{"compound": "clean (0001) surface of ruthenium in comparison with amorphous TiO2 bearing 4.1 OH per square nanometer", "system": "initial uptake of tricarbonyl(trimethylenemethane)ruthenium after the inhibitor acetic acid (100 Pa; a layer with a one-molecule gap in each cell wherever it stays), at 10 Pa precursor", "method": "transition-state theory on optB88-vdW//r2SCAN+rVV10 (no better than guessing on published processes)", "remark": "r2SCAN+rVV10 missed its lab check on sticking probabilities; first steps on ideal surfaces, not a film's selectivity; one patch of a glass that a learned potential made; this approach missed its lab check on selectivity; uptake on Ru(0001) is rough", "log10 of the Ru(0001)/TiO2 uptake rate ratio at 150 °C": -18.6}